{"formula": "Sc4AgAl3", "sg": "#47", "xc": "DFT (r2SCAN)", "interband ε2 (0.5 eV)": 25, "interband ε2 (0.75 eV)": 28, "interband ε2 (1 eV)": 25, "interband ε2 (1.25 eV)": 30, "interband ε2 (1.5 eV)": 30, "interband ε2 (2 eV)": 21}
{"formula": "Rh2CrGa", "sg": "#139", "xc": "DFT (r2SCAN)", "bulk modulus [GPa]": 208}
{"formula": "La3PdIn11", "sg": "#123", "xc": "DFT (r2SCAN)", "reflectance (450 nm) [%]": 66, "reflectance (550 nm) [%]": 72, "reflectance (633 nm) [%]": 72, "reflectance (650 nm) [%]": 71}
{"formula": "La4AsS3", "sg": "#139", "xc": "r2SCAN+rVV10", "shear modulus [GPa]": 45.2, "Young's modulus [GPa]": 115, "Poisson ratio": 0.27, "density [g/cm³]": 5.74, "hydrostatic bulk modulus [GPa]": 83.1, "universal anisotropy index": 1.8}
{"formula": "ScWMoO6", "sg": "#163", "xc": "hybrid DFT (HSE06)", "sizes of the largest moments within atomic spheres (Mo) [μB]": 1.75}
{"formula": "NiPtAu2Sn6", "sg": "#14", "xc": "DFT (r2SCAN)", "electrons per atom (filled shells, Sn 5s)": 1.6, "band centre from the Fermi level (filled shells, Sn 5s) [eV]": -7.15, "electrons per atom (filled shells, Sn 5p)": 2.5, "band centre from the Fermi level (filled shells, Sn 5p) [eV]": -3.37}
{"formula": "β-LuAlB4", "xc": "DFT (r2SCAN)", "reflectance (450 nm) [%]": 45, "reflectance (550 nm) [%]": 45, "reflectance (633 nm) [%]": 51, "reflectance (650 nm) [%]": 52}
{"formula": "Sr2CeCrO6", "sg": "#14", "xc": "r2SCAN+U shifted to the HSE06 gap", "refractive index at 589 nm (at 7° from a)": 2.28, "refractive index at 589 nm (along b)": 2.31, "refractive index at 589 nm (nearly perpendicular to the ab plane)": 2.41}
{"formula": "inverse perovskite Ca3PbO", "xc": "DFT (r2SCAN)", "formation energy [eV/atom]": -1.76}
{"formula": "Cu3Fe4(PO4)6", "sg": "#2", "xc": "r2SCAN+U", "log moment slope with log volume": 0.04, "hydrostatic bulk modulus [GPa]": 113}
{"formula": "Mg30MnFeO32", "sg": "#123", "xc": "r2SCAN+U", "magnetisation [T]": 0.019}
{"formula": "Ba2SrSbO6", "sg": "#225", "xc": "DFT (r2SCAN)", "net magnetic moment [μB/atom]": 0.10}
{"formula": "AuGeSiP3", "sg": "#8", "xc": "DFT (r2SCAN)", "states at the Fermi level per eV per atom of its element (Au 5d)": 0.051, "states at the Fermi level per eV per atom of its element (Ge 4s)": 0.029, "states at the Fermi level per eV per atom of its element (Ge 4p)": 0.040, "states at the Fermi level per eV per atom of its element (Si 3p)": 0.084, "states at the Fermi level per eV per atom of its element (P 3p)": 0.089}
{"formula": "PbIn2UBr8", "sg": "#2", "xc": "r2SCAN+U", "mean Bader charge (Pb) [e]": 1.22, "mean Bader charge (In) [e]": 0.76, "mean Bader charge (U) [e]": 2.24, "mean Bader charge (Br) [e]": -0.62}
{"formula": "CaMg2F6", "sg": "#12", "xc": "DFT (r2SCAN)", "hole mass (at 14° from the normal to the bc plane) [m_e]": 8.3, "hole mass (along b) [m_e]": 16, "hole mass (at 14° from c) [m_e]": 23}
{"formula": "AgBi2O3F", "sg": "P21/m", "xc": "r2SCAN + spin-orbit coupling", "valence spin splitting [meV]": 0.00, "valence spin splitting coefficient α [eV Å]": 0.00, "conduction spin splitting [meV]": 0.00, "conduction spin splitting coefficient α [eV Å]": 0.00}
{"formula": "Ba2UCu2As4", "sg": "#12", "xc": "r2SCAN+rVV10", "states at the Fermi level [per eV per atom]": 0.58}
{"formula": "PbBiF5", "sg": "#1", "xc": "DFT (r2SCAN)", "mean Bader basin volume (Pb) [Å³]": 20.2, "mean Bader basin volume (Bi) [Å³]": 16.7, "mean Bader basin volume (F) [Å³]": 13.4}
{"formula": "Pd2AuAl2", "sg": "#127", "xc": "DFT (r2SCAN)", "formation energy [eV/atom]": -0.67}
{"formula": "RbNaAgCl3", "sg": "P21/m", "xc": "r2SCAN+rVV10", "quadrupole coupling size (Na) [MHz]": 0.975, "highest NQR line (Na) [MHz]": 0.545, "field gradient Vzz (Ag) [×10²¹ V/m²]": -4.46, "field gradient's asymmetry (Ag)": 0.89}
{"formula": "CsYBeSe3", "sg": "#63", "xc": "r2SCAN+rVV10", "electron mass (along a) [m_e]": 0.28, "electron mass (along c) [m_e]": 1.3, "electron mass (along b) [m_e]": 1.4}
{"formula": "Sc4ZnC2Bi", "sg": "#187", "xc": "DFT (r2SCAN)", "band centre from the Fermi level (filled shells, Bi 6s) [eV]": -11.49, "electrons per atom (filled shells, Bi 6p)": 3.6, "band centre from the Fermi level (filled shells, Bi 6p) [eV]": -3.28}
{"formula": "La6RhIr2Pt", "sg": "#146", "xc": "DFT (r2SCAN)", "electrons per atom (filled shells, Ir 5d)": 8.0, "band centre from the Fermi level (filled shells, Ir 5d) [eV]": -2.70, "electrons per atom (filled shells, Pt 5d)": 8.9, "band centre from the Fermi level (filled shells, Pt 5d) [eV]": -3.78}
{"formula": "YScAsSe", "sg": "#160", "xc": "DFT (r2SCAN)", "states at the Fermi level per eV per atom of its element (Y 4d)": 1.23, "states at the Fermi level per eV per atom of its element (Sc 3d)": 0.82, "states at the Fermi level per eV per atom of its element (As 4s)": 0.004, "states at the Fermi level per eV per atom of its element (As 4p)": 0.062, "states at the Fermi level per eV per atom of its element (Se 4p)": 0.050}